Simulation summary

## Sc2SnSe (space group Pmmn, #59)
DFT (r2SCAN) results
electrons per atom (filled shells, Sc 3d): 1.8
band centre from the Fermi level (filled shells, Sc 3d): -2.42 eV
electrons per atom (filled shells, Sn 5s): 1.5
band centre from the Fermi level (filled shells, Sn 5s): -7.46 eV
electrons per atom (filled shells, Sn 5p): 3.3
band centre from the Fermi level (filled shells, Sn 5p): -1.94 eV

## Sc4SiPTe2 (space group P2/m, #10)
DFT (r2SCAN) results
electrons per atom (filled shells, Te 5s): 1.7
band centre from the Fermi level (filled shells, Te 5s): -12.18 eV
electrons per atom (filled shells, Te 5p): 4.7
band centre from the Fermi level (filled shells, Te 5p): -3.79 eV

## Ca3Mg7Sn4 (space group C2/m, #12)
DFT (r2SCAN) results
electrons per atom (filled shells, Sn 5s): 1.7
band centre from the Fermi level (filled shells, Sn 5s): -7.51 eV
electrons per atom (filled shells, Sn 5p): 4.5
band centre from the Fermi level (filled shells, Sn 5p): -2.19 eV

## LaNiCu2 (space group P-1)
DFT (r2SCAN) results
electrons per atom (filled shells, Cu 3d): 9.7
band centre from the Fermi level (filled shells, Cu 3d): -3.07 eV

## Pt2InTe3 (space group P-3m1, #164)
r2SCAN+rVV10 results
electrons per atom (filled shells, Pt 5d): 8.8
band centre from the Fermi level (filled shells, Pt 5d): -4.13 eV
electrons per atom (filled shells, In 5s): 1.6
band centre from the Fermi level (filled shells, In 5s): -4.97 eV
electrons per atom (filled shells, In 5p): 1.6
electrons per atom (filled shells, Te 5s): 1.8

## CaSnF6 (space group R-3, #148)
DFT (r2SCAN) results
electrons per atom (filled shells, Sn 5s): 0.5
band centre from the valence band top (filled shells, Sn 5s): -4.89 eV
electrons per atom (filled shells, Sn 5p): 0.6
band centre from the valence band top (filled shells, Sn 5p): -2.55 eV
electrons per atom (filled shells, F 2p): 5.7
band centre from the valence band top (filled shells, F 2p): -0.96 eV

## Sn2(PO4)Cl (space group Ama2, #40)
DFT (r2SCAN) results
electrons per atom (filled shells, Sn 5s): 1.8
band centre from the valence band top (filled shells, Sn 5s): -4.15 eV
electrons per atom (filled shells, Sn 5p): 1.0
band centre from the valence band top (filled shells, Sn 5p): -3.99 eV
electrons per atom (filled shells, P 3p): 1.1
band centre from the valence band top (filled shells, P 3p): -6.74 eV

## MgPd3 (space group Fm-3m, #225)
DFT (r2SCAN) results
electrons per atom (filled shells, Pd 4d): 9.5
band centre from the Fermi level (filled shells, Pd 4d): -2.40 eV

## SrPdIO6 (space group C2, #5)
DFT (r2SCAN) results
electrons per atom (filled shells, Pd 4d): 8.1
band centre from the valence band top (filled shells, Pd 4d): -3.36 eV
electrons per atom (filled shells, I 5p): 1.4
band centre from the valence band top (filled shells, I 5p): -7.45 eV
electrons per atom (filled shells, O 2p): 4.9
band centre from the valence band top (filled shells, O 2p): -3.80 eV

## C12H9Br2O4P (space group Pc, #7)
r2SCAN+rVV10 results
electrons per atom (filled shells, O 2p): 4.8
band centre from the valence band top (filled shells, O 2p): -4.64 eV
electrons per atom (filled shells, Br 4p): 5.0
band centre from the valence band top (filled shells, Br 4p): -2.15 eV

## CaAg10Ga2 (space group Fmmm, #69)
DFT (r2SCAN) results
electrons per atom (filled shells, Ag 4d): 9.9
band centre from the Fermi level (filled shells, Ag 4d): -4.97 eV
electrons per atom (filled shells, Ga 4s): 1.3
band centre from the Fermi level (filled shells, Ga 4s): -6.79 eV
electrons per atom (filled shells, Ga 4p): 2.7
band centre from the Fermi level (filled shells, Ga 4p): -3.56 eV

## La5InGa2 (space group I4/mcm)
DFT (r2SCAN) results
electrons per atom (filled shells, La 5d): 2.1
band centre from the Fermi level (filled shells, La 5d): -1.31 eV
electrons per atom (filled shells, La 4f): 0.1
band centre from the Fermi level (filled shells, La 4f): -0.81 eV
electrons per atom (filled shells, In 5s): 1.2
band centre from the Fermi level (filled shells, In 5s): -5.28 eV

## Ti2TaRh3 (space group P2/m, #10)
DFT (r2SCAN) results
electrons per atom (filled shells, Ti 3d): 2.7
band centre from the Fermi level (filled shells, Ti 3d): -2.49 eV
electrons per atom (filled shells, Ta 5d): 3.9
band centre from the Fermi level (filled shells, Ta 5d): -2.73 eV
electrons per atom (filled shells, Rh 4d): 8.3
band centre from the Fermi level (filled shells, Rh 4d): -3.35 eV

## SrSiF (space group R-3m)
DFT (r2SCAN) results
electrons per atom (filled shells, Si 3p): 3.2
band centre from the valence band top (filled shells, Si 3p): -2.38 eV
electrons per atom (filled shells, F 2p): 5.8
band centre from the valence band top (filled shells, F 2p): -6.82 eV

## Sr3Ag2Ga9 (space group Immm, #71)
DFT (r2SCAN) results
electrons per atom (filled shells, Ag 4d): 9.8
band centre from the Fermi level (filled shells, Ag 4d): -5.25 eV
electrons per atom (filled shells, Ga 4s): 1.2
band centre from the Fermi level (filled shells, Ga 4s): -6.44 eV
electrons per atom (filled shells, Ga 4p): 2.4
band centre from the Fermi level (filled shells, Ga 4p): -2.95 eV

## V2CoPd (space group P4/mmm)
DFT (r2SCAN) results
electrons per atom (filled shells, V 3d): 3.9
band centre from the Fermi level (filled shells, V 3d): -1.77 eV
electrons per atom (filled shells, Co 3d): 7.7
band centre from the Fermi level (filled shells, Co 3d): -2.52 eV
electrons per atom (filled shells, Pd 4d): 9.2
band centre from the Fermi level (filled shells, Pd 4d): -3.80 eV

## Rh2GaAl (space group P4/mmm, #123)
DFT (r2SCAN) results
electrons per atom (filled shells, Rh 4d): 8.5
band centre from the Fermi level (filled shells, Rh 4d): -3.49 eV
electrons per atom (filled shells, Ga 4s): 1.0
band centre from the Fermi level (filled shells, Ga 4s): -8.52 eV
electrons per atom (filled shells, Ga 4p): 2.1
band centre from the Fermi level (filled shells, Ga 4p): -5.04 eV

## LiTlBaBr4 (space group P21/m, #11)
r2SCAN+rVV10 results
electrons per atom (filled shells, Tl 6s): 2.0
band centre from the valence band top (filled shells, Tl 6s): -3.17 eV
electrons per atom (filled shells, Tl 6p): 0.8
electrons per atom (filled shells, Ba 5p): 6.0
band centre from the valence band top (filled shells, Ba 5p): -11.40 eV
electrons per atom (filled shells, Br 4p): 5.7

## Ti3NbGa2 (space group P4/mmm, #123)
DFT (r2SCAN) results
electrons per atom (filled shells, Ga 4p): 2.4
band centre from the Fermi level (filled shells, Ga 4p): -2.74 eV

## Pd3Pt3Sn2 (space group Pmmm, #47)
DFT (r2SCAN) results
electrons per atom (filled shells, Sn 5p): 2.4
band centre from the Fermi level (filled shells, Sn 5p): -4.85 eV

## SrRhAs (space group I41md, #109)
DFT (r2SCAN) results
electrons per atom (filled shells, Rh 4d): 8.6
band centre from the Fermi level (filled shells, Rh 4d): -2.19 eV
electrons per atom (filled shells, As 4s): 1.7
band centre from the Fermi level (filled shells, As 4s): -11.24 eV
electrons per atom (filled shells, As 4p): 4.0
band centre from the Fermi level (filled shells, As 4p): -3.31 eV

## C13H10ClI2N (space group C2/c)
r2SCAN+rVV10 results
electrons per atom (filled shells, C 2p): 2.8
band centre from the valence band top (filled shells, C 2p): -5.24 eV
electrons per atom (filled shells, H 1s): 0.7
band centre from the valence band top (filled shells, H 1s): -6.12 eV
electrons per atom (filled shells, N 2p): 3.5
band centre from the valence band top (filled shells, N 2p): -7.09 eV

## Mn2FeIr (space group I-4m2, #119)
DFT (r2SCAN) results
electrons per atom (filled shells, Mn 3d): 5.6
band centre from the Fermi level (filled shells, Mn 3d): -3.09 eV
electrons per atom (filled shells, Fe 3d): 6.6
band centre from the Fermi level (filled shells, Fe 3d): -3.15 eV
electrons per atom (filled shells, Ir 5d): 8.2
band centre from the Fermi level (filled shells, Ir 5d): -3.19 eV

## AgAuCl6 (space group C2/m, #12)
r2SCAN+rVV10 results
electrons per atom (filled shells, Ag 4d): 9.8
band centre from the valence band top (filled shells, Ag 4d): -2.68 eV
electrons per atom (filled shells, Au 5d): 9.0
band centre from the valence band top (filled shells, Au 5d): -4.38 eV
electrons per atom (filled shells, Cl 3p): 5.3
band centre from the valence band top (filled shells, Cl 3p): -2.75 eV